polar Pca2₁ phase of Hf0.5Zr0.5O2 with 6.25 cat.% La and 6.25 cat.% Ta, uniform cation-plane-crossing switching path through Pbcm (oxygen crosses), (001) film, ε_biax = -2%, one quasirandom Hf14Zr14La2Ta2O64 cell by r2SCAN+rVV10 → average anion displacement relative to the cations 0.709 Å, mean effective charge of an anion over its switching displacement -1.97 e